Formula  Space group  Theory  Result  lab value
KInSTe  Cc, No. 9  HSE06  ρ_calc 3.723 g cm⁻³; ⟨dNN⟩ 2.711 Å; lattice constant a 9.853 Å; b-axis length 10.34 Å; unit-cell edge length c 7.023 Å; β (conventional cell) 128.6 deg  -
ordered ZnSe0.5Te0.5  P3m1, No. 156  r2SCAN  theoretical bandgap energy 1.0 eV  ZnSe0.5Te0.5 (alloy, F-43m): band gap = 2.12 eV
MoPt2Zn  P4/mmm, No. 123  vdW-DF-cx  theoretical bandgap energy 0.0 eV  -
ScZr3Al2  P-4m2, No. 115  PBEsol  heat of formation -0.2 eV per atom  -